- Ag16Hg8PdGe8S31 (P1, No. 1): r2SCANh formation energy per atom -0.31 eV atom⁻¹
- CaLu2O4(1 1 0) (P4122, No. 91): r²SCAN VBM depth below vacuum 4.99 eV
- CdThSe3 (Cmcm, No. 63): r2SCAN+rVV10 bulk modulus 76 GPa
- Ba7W5O21 (P-3m1, No. 164): r2SCAN+rVV10 net spin moment 0.00 μB/atom
- CuAu-ordered AgInSe2: r2SCAN+rVV10 net spin moment 0.00 μB/atom
- Fe2GaB2 (I41/amd, No. 141): r²SCAN shear elastic modulus 110 GPa, Young's modulus 285 GPa
- ZrNi5 (P63mc, No. 186): r²SCAN volume 12.3 A^3/atom
- Ba2Be2HfO6 (C2/m): r²SCAN formation energy per atom -3.23 eV atom⁻¹
- Sr7Mn6O18(O2) (Amm2): r²SCAN net spin moment 0.00 μB/atom
- Ta4SiS8 (P63/mmc, No. 194): r²SCAN volume 18.1 A^3/atom
- TiRh3Ir8(0001) (P-3m1, No. 164): RPBE N adsorption energy (RPBE) 0.02 eV, O adsorption energy (RPBE) 0.86 eV, difference in energy of adsorption (N minus O) at the GGA-RPBE level -0.84 eV
- SrB2Se4 (P21/c): r²SCAN net spin moment 0.00 μB/atom